Calculated properties

When the reaction C6H17N2Si* + H2O → SiMe2(NMe2)2 + OH* at a full inhibitor layer of bis(dimethylamino)dimethylsilane (bound by SiMe2(NMe2)2 → SiC6H17N2* + ½ H2; 1.9 per nm²) on clean Ru(0001) (1.57 nm² periodic slab model) is calculated with optB88-vdW//r2SCAN+rVV10 (remark: r2SCAN+rVV10 missed its lab check on layers' densities and losses; the reference surface relaxed to a lower form), the activation barrier (from the adsorbed state) is 0.87 eV, the transition-state energy (relative to the separated reactants) is 0.49 eV, the reaction energy (from the separated reactants to the adsorbed products) is -0.25 eV, the reaction energy (from the separated reactants to the separated products) is 0.63 eV and the desorption energy of the gaseous product is 0.88 eV.
We ran r2SCAN+rVV10 on the etch step (*Ge)2(*SiH)SiF + HF(g) → (*Ge)(*SiH)SiF2 + *GeH (HF breaking the Si-Ge back bond; Ge in place of two of the site's Si neighbours) on Si(100)-(2×1):H with one H on each dimer atom (in-plane supercell area: 1.18 nm2) (remark: this method missed its lab check on barriers) and found that its activation barrier (from the adsorbed state) is 1.47 eV, its transition-state energy (relative to the separated reactants) is 1.10 eV and its reverse barrier is 1.86 eV.
We ran RPBE//r2SCAN+rVV10 on the etch step (*O)2(*S)SiF + HCl(g) → (*O)2SiClF + *SH (HCl breaking the Si-S back bond; S in place of one of the site's O neighbours) on low-cristobalite SiO2(101) carrying 4.9 single silanol (≡Si–OH) sites per nm² (lateral cell size: 1.63 nm²) (remark: r2SCAN+rVV10 missed its lab check on barriers) and found that its activation barrier (from the adsorbed state) is 1.39 eV, its transition-state energy (relative to the separated reactants) is 1.34 eV, its reverse barrier is -0.12 eV and its overall barrier (largest rise from any state to a later one) is 1.51 eV.
When the reaction H2 → H* + H* (dissociative adsorption) on clean W(110) (1.13 nm² simulation cell) is calculated with rev-vdW-DF2//r2SCAN+rVV10 (remark: r2SCAN+rVV10 missed its lab check on barriers), the activation barrier (from the adsorbed state) is 0.06 eV, the transition-state energy (relative to the separated reactants) is -0.36 eV and the reverse barrier is 1.08 eV.
We ran HSE06-D3(BJ)//r2SCAN+rVV10 on the reaction Ru(cymene)(chd) → Ru(cymene)* + chd (Ru(cymene)(chd) = (1,3-cyclohexadiene)(p-cymene)ruthenium) on a-Si3N4 with an areal density of 4.3 per nm² for NH2 and 4.3 per nm² for NH (1.16 nm² periodic slab model) (remark: r2SCAN+rVV10 missed its lab check on barriers; a lower path may exist; its edge-sharing tetrahedra may be unusually reactive; one patch of a glass that a learned potential made; the slab has a lower form) and found that its activation barrier (from the adsorbed state) is 3.09 eV and its transition-state energy (relative to the separated reactants) is 1.93 eV.
We ran optB88-vdW//r2SCAN+rVV10 on the reaction Mo(PhEt)2 → C16H19Mo* + H* (by C-H scission; Mo(PhEt)2 = bis(ethylbenzene)molybdenum) at a full inhibitor layer of acetic acid (bound by AcOH → C2H3O* + O* + ½ H2; 3.9 per nm²), less one molecule per cell, on clean Mo(110) (1.54 nm² periodic slab model) (remark: not checked against measurements; an unconfirmed saddle; the adsorbed precursor is ionized, so this holds only at about one per cell; the inhibitors move aside, over an unknown barrier) and found that its activation barrier (from the adsorbed state) is 0.51 eV.
We ran r2SCAN+rVV10 on the reaction [C2H3O2]* + Hf(OtBu)4 → OtBu* + [C2H3O2]Hf(OtBu)3* (Hf(OtBu)4 = tetrakis(tert-butoxo)hafnium) at a full inhibitor layer of acetic acid (bound by AcOH + OH* → C2H3O2* + H2O; 6.7 per nm²), less one molecule per cell, on amorphous HfO2 with 6.7 OH per nm² (1.19 nm² cell) (remark: not checked against measurements; crowded by its periodic images; from a constrained structure, not a true saddle; one patch of a glass that a learned potential made; other bonds change too) and found that its activation barrier (from the adsorbed state) is 1.79 eV.
When the reaction Ge-H* + PH3 → Ge-PH2* + H2 on hydrogen-passivated Si0.5Ge0.5(100)-(2×1) surface with a single H on every dimer atom (1.22 nm² periodic slab model) is calculated with ωB97M-V//r2SCAN+rVV10 (remark: r2SCAN+rVV10 missed its lab check on barriers; one random arrangement of the alloy), the activation barrier (from the adsorbed state) is 2.66 eV and the transition-state energy (relative to the separated reactants) is 2.36 eV.
We ran RPBE//r2SCAN+rVV10 on the reaction O-H* + SiH3(NiPr2) → O-SiH3* + HNiPr2 (first ligand exchange) on hydroxylated α-Al2O3(0001), with 15.3 bridging OH per nm² (1.37 nm² cell) (remark: r2SCAN+rVV10 missed its lab check on barriers) and found that its activation barrier (from the adsorbed state) is 1.31 eV, its transition-state energy (relative to the separated reactants) is 1.82 eV, its reverse barrier (from the adsorbed products) is 1.68 eV and its overall barrier (largest rise from any state to a later one, desorption included) is 1.82 eV.
When the reaction SiH3CH3(g) → SiH2CH3* + H* (dissociative adsorption) at the two atoms of one dimer (bare Ge and bare Ge) on clean Ge(001)-(2×1) under −3.0% biaxial strain (2.41 nm² simulation cell) is calculated with r2SCAN+rVV10 (remark: this method missed its lab check on barriers), the activation barrier (from the adsorbed state) is 0.66 eV, the transition-state energy (relative to the separated reactants) is 0.16 eV, the reverse barrier is 1.76 eV and the overall barrier (largest rise from any state to a later one) is 0.66 eV.
When the reaction [C4H9S]* + Ru(chd)(CO)3 → [C4H9S]Ru(chd)(CO)2* + CO (Ru(chd)(CO)3 = tricarbonyl(1,3-cyclohexadiene)ruthenium) at a full inhibitor layer of butanethiol (bound by BuSH → C4H9S* + ½ H2; 5.6 per nm²) on bare TiN(100) (1.78 nm² cell) is calculated with r2SCAN+rVV10 (remark: not checked against measurements; from a constrained structure, not a true saddle; its electronic state is in doubt; the reference layer relaxed to a lower form), the activation barrier (from the adsorbed state) is 5.61 eV.
We ran ωB97M-V//r2SCAN+rVV10 on the etch step PF3(g) → F (on 1 Ti) + PF2 (on 1 O and 1 Ti) (PF3 breaking its P-F bond) on bare r-TiO2(110) (r = rutile) (in-plane supercell area: 1.15 nm2) (remark: not checked against measurements; sensitive to the slab's thickness) and found that its activation barrier (from the adsorbed state) is 1.03 eV, its transition-state energy (relative to the separated reactants) is 0.35 eV, its reverse barrier is 2.12 eV and its overall barrier (largest rise from any state to a later one) is 1.03 eV.
We ran RPBE//r2SCAN+rVV10 on the ligand transfer F* + Al(CH3)3 → CH3* + AlF(CH3)2, which hands CH3 to a top Hf atom (originally bonded to 6 F) on amorphous HfF4 (1.39 nm² cell) (remark: r2SCAN+rVV10 missed its lab check on barriers; a higher saddle may lie on the way; a lower path may exist; one site of one small amorphous model) and found that its activation barrier (from the adsorbed state) is 0.06 eV, its transition-state energy (relative to the separated reactants) is -0.26 eV, its reverse barrier (from the adsorbed products) is 0.24 eV and its overall barrier (largest rise from any state to a later one, desorption included) is 0.64 eV.
We ran RPBE//r2SCAN+rVV10 on the reaction H* + H* → H2(g) (recombinative desorption) at the two atoms of one dimer (Si-H and Si-H) on H-terminated Si0.75Ge0.25(001)-(2×1), pseudomorphically strained to Si (−1.0%) (2.36 nm² simulation cell) (remark: r2SCAN+rVV10 missed its lab check on barriers; one random arrangement of the alloy) and found that its activation barrier is 2.52 eV and its reverse barrier (from the adsorbed products) is 0.72 eV.
When the reaction In(CH3)3(g) → In(CH3)2* + CH3* (dissociative adsorption; In(CH3)2 goes to the P atom and CH3 to the In atom) at the two atoms of one dimer (bare In and bare P) on clean InP(001)-2×4 with mixed dimers (2.77 nm² cell) is calculated with HSE06-D3(BJ)//r2SCAN+rVV10 (remark: r2SCAN+rVV10 missed its lab check on barriers), the activation barrier (from the adsorbed state) is 0.31 eV, the transition-state energy (relative to the separated reactants) is -0.77 eV and the reverse barrier is 0.73 eV.
When the reaction H* + H* → H2(g) (recombinative desorption) at two neighbouring atoms of a step's edge (C-H and C-H) on H-covered 4H-SiC(0001) surface with steps one bilayer high (2.62 nm² simulation cell) is calculated with r2SCAN+rVV10 (remark: this method missed its lab check on barriers; a higher saddle may lie on the way; a spin crossing wasn't calculated; the saddle covers only part of the step), the activation barrier is 4.53 eV.
We ran RPBE//r2SCAN+rVV10 on the reaction Cl* + H* → HCl(g) (recombinative desorption) at neighbouring atoms of two dimers in one row (Si-Cl and Si-H) on otherwise clean Si(001) 2×1 surface with one P atom in the nearest equivalent outermost-layer site not bonded to the site (2.36 nm² simulation cell) (remark: r2SCAN+rVV10 missed its lab check on barriers; a lower path may exist; no saddle was found) and found that its activation barrier is 2.12 eV.
When the ligand transfer F* + SiHCl(CH3)2 → Cl* + SiHF(CH3)2, which hands Cl to a top Al atom (originally bonded to 6 F) on six-coordinate site of α-AlF3(01-12) (in-plane supercell area: 1.92 nm2) is calculated with ωB97M-V//r2SCAN+rVV10 (remark: r2SCAN+rVV10 missed its lab check on barriers; a lower path may exist; the barrier may be largely the molecule's release from another site; the saddle may be that of another motion), the activation barrier (from the adsorbed state) is 1.17 eV, the transition-state energy (relative to the separated reactants) is 0.07 eV, the reverse barrier (from the adsorbed products) is 1.69 eV and the overall barrier (largest rise from any state to a later one, desorption included) is 1.55 eV.
We ran HSE06-D3(BJ)//r2SCAN+rVV10 on the reaction SiMe3(NMe2) → SiMe3* + NMe2* (with further changes of bonds; SiMe3(NMe2) = (dimethylamino)trimethylsilane) on hydroxylated hexagonal La2O3(0001), with 10.0 OH per nm² (1.20 nm² cell) (remark: r2SCAN+rVV10 missed its lab check on barriers; the slab has a lower form; the surface has many forms, and lower ones may exist) and found that its activation barrier (from the adsorbed state) is 1.04 eV and its transition-state energy (relative to the separated reactants) is 0.07 eV.
We ran rev-vdW-DF2//r2SCAN+rVV10 on the etch step *AlI2 + *I → AlI3(g) (the Al is an adatom, and takes I from the terrace) on Al(111) with 0.9 I per nm² on its terrace (1.10 nm² cell) (remark: not checked against measurements; a higher saddle may lie on the way) and found that its activation barrier is 0.01 eV, its reverse barrier (from the adsorbed products) is 0.24 eV and its overall barrier (largest rise from any state to a later one, desorption included) is 1.80 eV.
When the reaction Zr-O + NH3 → Zr-NH2 + H-O of one molecule with one Zr-O bond in amorphous ZrO2 (at one 2.03 Å bond picked for a low transition state, with the attacked Zr bonded to 7 O, and the leaving O to 3 Zr at angles of 106° and 110° to the bond) is calculated with r2SCAN+rVV10 (remark: barely checked against measurements; a learned potential made the glass; other bonds change too; probably about 0.2 eV too low, to judge by coupled cluster on molecules; the search is unsure in glasses with a metal; includes the molecule's move from another atom, where it may react more easily; the attacked bond doesn't fully break), the activation barrier (from the molecule's lowest state beside the bond) is 0.57 eV.